First-principles data

monoclinic AgGa2Pd8 (space group C2/m) / r²SCAN / Pd 4d electron count per atom (filled states) 9.4 / barycentre of the filled part of the Pd 4d band referenced to the Fermi energy -2.60 eV / Ag 4d electron count per atom (filled states) 9.8 / barycentre of the filled part of the Ag 4d band referenced to the Fermi energy -4.33 eV / Ga 4s electron count per atom (filled states) 1.1 / barycentre of the filled part of the Ga 4s band referenced to the Fermi energy -7.18 eV
tetragonal GaHfPdRh (space group I-4m2) / r²SCAN / Hf 5d electron count per atom (filled states) 2.9 / barycentre of the filled part of the Hf 5d band referenced to the Fermi energy -3.33 eV / Rh 4d electron count per atom (filled states) 8.3 / barycentre of the filled part of the Rh 4d band referenced to the Fermi energy -3.06 eV / Pd 4d electron count per atom (filled states) 9.2 / barycentre of the filled part of the Pd 4d band referenced to the Fermi energy -4.23 eV
orthorhombic Ga3PtSc2 (space group Fmmm) / r²SCAN / Ga 4p electron count per atom (filled states) 2.4 / barycentre of the filled part of the Ga 4p band referenced to the Fermi energy -3.41 eV
tetragonal AlGa2 (space group P4/mmm) / r²SCAN / Ga 4s electron count per atom (filled states) 1.2 / barycentre of the filled part of the Ga 4s band referenced to the Fermi energy -5.77 eV / Ga 4p electron count per atom (filled states) 1.9 / barycentre of the filled part of the Ga 4p band referenced to the Fermi energy -3.96 eV / Al 3p electron count per atom (filled states) 1.9 / barycentre of the filled part of the Al 3p band referenced to the Fermi energy -5.23 eV
tetragonal Mg4MnPd15 (space group P4/mmm) / r²SCAN / Mn 3d electron count per atom (filled states) 5.4 / barycentre of the filled part of the Mn 3d band referenced to the Fermi energy -3.04 eV / Pd 4d electron count per atom (filled states) 9.4 / barycentre of the filled part of the Pd 4d band referenced to the Fermi energy -2.59 eV
orthorhombic LaPt5Sn2 (space group Immm) / r²SCAN / Sn 5s electron count per atom (filled states) 1.4 / barycentre of the filled part of the Sn 5s band referenced to the Fermi energy -8.25 eV / Sn 5p electron count per atom (filled states) 2.6 / barycentre of the filled part of the Sn 5p band referenced to the Fermi energy -4.03 eV
tetragonal Ge4La2Pt3Ru (space group P-4m2) / r²SCAN / Pt 5d electron count per atom (filled states) 8.9 / barycentre of the filled part of the Pt 5d band referenced to the Fermi energy -4.14 eV / Ge 4s electron count per atom (filled states) 1.4 / barycentre of the filled part of the Ge 4s band referenced to the Fermi energy -9.23 eV / Ge 4p electron count per atom (filled states) 2.7 / barycentre of the filled part of the Ge 4p band referenced to the Fermi energy -3.81 eV
HfFe4Sb (space group F-43m) / r²SCAN / Hf 5d electron count per atom (filled states) 3.3 / barycentre of the filled part of the Hf 5d band referenced to the Fermi energy -2.68 eV / Fe 3d electron count per atom (filled states) 6.8 / barycentre of the filled part of the Fe 3d band referenced to the Fermi energy -2.49 eV / Sb 5s electron count per atom (filled states) 1.5 / barycentre of the filled part of the Sb 5s band referenced to the Fermi energy -10.73 eV